monoclinic Ag6Cu3Al2Sn4 (space group #12) | r²SCAN+D3(BJ) (remark: doubtful: the cell and its end members may not have kept one structure) | ΔE_mix vs. I4/mmm Ag2CuSn2 and I4/mmm Ag2CuAl2 43.03 meV atom⁻¹
Ag2CuAlSn (space group Fmm2) | N12 (remark: doubtful: it includes the strain energy of another functional's geometry) | ΔE_mix vs. I4/mmm Ag2CuSn2 and I4/mmm Ag2CuAl2 60.61 meV atom⁻¹